First-principles data

BaAg₅Al₇ (Imm2, orthorhombic) / r²SCAN / elastic modulus c11: 157 GPa / elastic modulus c12: 54.6 GPa / elastic modulus c13: 48.2 GPa / elastic modulus c22: 153 GPa / elastic modulus c23: 22.6 GPa / elastic modulus c33: 153 GPa
Ba₃Zn₂Si₂ (C2/m, monoclinic) / r²SCAN / elastic modulus c46: -2.9 GPa
V₃Mo₅ (P4/mmm, tetragonal) / r²SCAN / elastic modulus c11: 443 GPa / elastic modulus c12: 146 GPa / elastic modulus c13: 152 GPa / elastic modulus c33: 438 GPa / elastic modulus c44: 65.0 GPa / elastic modulus c66: 70.7 GPa
ν-dysprosium orthoborate / r²SCAN / elastic modulus c44: 43.9 GPa / elastic modulus c55: 71.5 GPa / elastic modulus c66: 59.6 GPa / elastic modulus c14: 4.4 GPa / elastic modulus c15: -51.1 GPa / elastic modulus c16: -52.7 GPa
AgMnOTe (P4/nmm, tetragonal) / r²SCAN / elastic modulus c11: 154 GPa / elastic modulus c12: 95.5 GPa / elastic modulus c13: 35.1 GPa / elastic modulus c33: 63.6 GPa / elastic modulus c44: 8.6 GPa / elastic modulus c66: 65.1 GPa
NiCoS4 (P2/m) / r2SCAN+rVV10 / elastic modulus c11: 69.8 GPa / elastic modulus c12: 27.9 GPa / elastic modulus c13: 27.2 GPa / elastic modulus c22: 217 GPa / elastic modulus c23: 71.7 GPa / elastic modulus c33: 214 GPa
CuSc₂(P₂O₇)₂ (P2₁/c, monoclinic) / r²SCAN / elastic modulus c11: 122 GPa / elastic modulus c12: 37.3 GPa / elastic modulus c13: 22.4 GPa / elastic modulus c22: 90.0 GPa / elastic modulus c23: 18.8 GPa / elastic modulus c33: 140 GPa
NiSnSe (P2₁3, cubic) / r²SCAN / elastic modulus c11: 186 GPa / elastic modulus c12: 54.1 GPa / elastic modulus c44: 48.2 GPa
LaCoN3 (C2/m) / r²SCAN / elastic modulus c11: 152 GPa / elastic modulus c12: 52.7 GPa / elastic modulus c13: 35.7 GPa / elastic modulus c22: 105 GPa / elastic modulus c23: 62.7 GPa / elastic modulus c33: 189 GPa
KP (potassium monophosphide) (P2₁2₁2₁, orthorhombic) / r2SCAN+rVV10 / elastic modulus c11: 52.5 GPa / elastic modulus c12: 14.1 GPa / elastic modulus c13: 16.1 GPa / elastic modulus c22: 38.8 GPa / elastic modulus c23: 11.2 GPa / elastic modulus c33: 38.1 GPa
Co₂Ru₂Ir₅ (P-1, triclinic) / r²SCAN / elastic modulus c11: 592 GPa / elastic modulus c12: 192 GPa / elastic modulus c13: 151 GPa / elastic modulus c22: 603 GPa / elastic modulus c23: 164 GPa / elastic modulus c33: 620 GPa
YScMg6 (P-6m2) / r²SCAN / elastic modulus c11: 71.4 GPa / elastic modulus c12: 39.1 GPa / elastic modulus c13: 20.0 GPa / elastic modulus c33: 93.3 GPa / elastic modulus c44: 21.0 GPa